First-principles data

Zr2Pb3N2S2 in P-3m1, trigonal / PBEsol / net magnetic moment 0.00 μB/atom
K3InBr2Cl2 in Cmmm / r2SCAN+rVV10 / net magnetic moment 0.00 μB/atom
Ca3Ga2P4 in C2/c / r2SCAN / net magnetic moment 0.00 μB/atom
NaIOF2 in Cmc21 / r2SCAN / net magnetic moment 0.00 μB/atom